α-cristobalite SiO2(101) surface with 4.9 single silanol groups per nm², band of the wag of CH2 bonded to two C (mixed with the bend of CH bonded to two C and Ir; C-C stretch of CH2 bonded to two C; the higher in wavenumber of 2 such; one mode per cell) at the reacting site after the step O-H* + Ir(MeCp)(chd) → O-Ir(chd)* + MeCpH (chd = 1,3-cyclohexadiene), 1.6 nm² supercell / PBEsol (remark: not checked against measurements; the product may have lower forms) / infrared intensity per cell for polarization perpendicular to the surface: 0.5 km/mol
clean (2 × 1) Si(001) surface, band of the antisymmetric Ge-Si stretch of Si bonded to two Cl and two Ge (mixed with the skeletal bend at Si bonded to two Cl and two Ge; one mode per cell) at the reacting site after the step SiCl2(g) → SiCl2* (at neighbouring atoms of two dimers in one row (bare Ge and bare Ge)), 2.4 nm² supercell / PBEsol (remark: not checked against measurements; the product may have lower forms) / infrared intensity per cell for polarization perpendicular to the surface: 0.3 km/mol
β-Si3N4(0001) with 6.0 NH2/nm² and 6.0 NH/nm², band of the Mo-C stretch of C bonded to Mo and O (mixed with the torsion of NH2 bonded to Si; the lower in wavenumber of 2 such; one mode per cell) at the reacting site after the step Mo(CO)6 → Mo(CO)5* + CO, 1.5 nm² supercell / rev-vdW-DF2 (remark: not checked against measurements; the product may have lower forms; less sure, as it couples to atoms that were held) / infrared intensity per cell for polarization perpendicular to the surface: 1.4 km/mol
amorphous InGaZnO4 with 6.9 OH per nm², band of the rock of CH3 bonded to Sn (the lower in wavenumber of 2 such; 3 modes per cell) at the reacting site before the step O-SnMe3* + H2O → O-SnMe2(OH)* + CH4 (earlier: SnMe4 binds at O-H and loses Me as CH4), 1.2 nm² cell / r2SCAN+rVV10 (remark: not checked against measurements; one small patch, and a learned potential made the glass) / infrared intensity per cell for polarization perpendicular to the surface: 3.9 km/mol